Fe2VSi (space group Fm-3m); DFT-PBE; density ρ: 7.08 g/cm³; formation energy ΔE_cp relative to the most competing phases: -93 meV atom⁻¹; atomization energy per atom: 5.43 eV/atom; density of states at the Fermi energy: 0.61 per eV per atom
triclinic HfYO2N (space group P1); DFT-r2SCAN; density ρ: 8.09 g/cm³; atomization energy per atom: 7.30 eV/atom
YbNiBeSi2 (space group I-4m2); DFT-r2SCAN; density ρ: 6.88 g/cm³; atomization energy per atom: 4.58 eV/atom; density of states at the Fermi energy: 0.798 per eV per atom
monoclinic Mo4RbO12 (space group C2/m), no spin; r2SCAN+rVV10; density ρ: 4.19 g/cm³; atomization energy per atom: 5.64 eV/atom; density of states at the Fermi energy: 0.075 per eV per atom
cubic CaSrLi2H6 (space group Fm-3m); r2SCAN+rVV10; density ρ: 2.42 g/cm³; formation energy ΔE_cp relative to the most competing phases: 21 meV atom⁻¹; atomization energy per atom: 2.74 eV/atom
TiCu4Te2 (space group R-3m); rev-vdW-DF2; density ρ: 7.16 g/cm³; formation energy ΔE_cp relative to the most competing phases: 262 meV atom⁻¹; density of states at the Fermi energy: 0.45 per eV per atom
trigonal LuLiTe2 (space group P-3m1); DFT-r2SCAN; density ρ: 6.54 g/cm³; formation energy ΔE_cp relative to the most competing phases: -39 meV atom⁻¹; atomization energy per atom: 4.07 eV/atom
monoclinic AlLaN2 (space group P21/c); DFT-r2SCAN; density ρ: 5.46 g/cm³; formation energy ΔE_cp relative to the most competing phases: 59 meV atom⁻¹; atomization energy per atom: 5.81 eV/atom